Computed values

free-standing (-111) slab of monoclinic (P21/c) ZrO2 with 6 cation layers, bare, doped with 2 Dy for Zr and 1 O vacancy per 44 Å² cell, dopants in the middle layers; one-shot HSE06 on r2SCAN+rVV10 orbitals and geometries (remark: not checked against measurements); Dy solution energy with bixbyite Dy2O3 as the Dy source and monoclinic ZrO2 as the sink: 0.670 eV per Dy